Simulation summary

Na3AsS4 in P-421c, (001) surface, 18.0 Å film by rev-vdW-DF2 (remark: doubtful: it includes the strain energy of another functional's geometry) => E_surf 0.42 J/m^2
Al2 Ga1 N1 P2 (100) surface in Imm2, thickness t = 5.4 Å by AM05 (remark: doubtful: it includes the strain energy of another functional's geometry) => E_surf 1.08 J/m^2
hexagonal lanthanum oxysulfide (101̄1) surface, thickness t = 6.2 Å by LDA (remark: doubtful: it includes the strain energy of another functional's geometry) => E_surf 0.74 J/m^2
SrPd2As2 in P4/nmm, (100) surface, 4.5 Å film by optB86b-vdW (remark: doubtful: it includes the strain energy of another functional's geometry) => E_surf 0.93 J/m^2
C1 Ge3 (101̄0) surface in P6₃mc, thickness t = 15.6 Å by r2SCAN+rVV10 (remark: doubtful: it includes the strain energy of another functional's geometry) => E_surf 0.53 J/m^2
As1 Cd2 Cl1 (112̄0) surface in P3m1, thickness t = 8.8 Å by PBE+D3 (remark: doubtful: it includes the strain energy of another functional's geometry) => E_surf 0.33 J/m^2
wurtzite gallium nitride (101̄0) surface in P6₃mc, thickness t = 11.2 Å by LDA (remark: doubtful: it includes the strain energy of another functional's geometry) => E_surf 1.84 J/m^2
Ta2 V1 (001) surface in Fmmm, thickness t = 19.9 Å by MACE-MPA-0 (machine-learned potential) => E_surf 2.30 J/m^2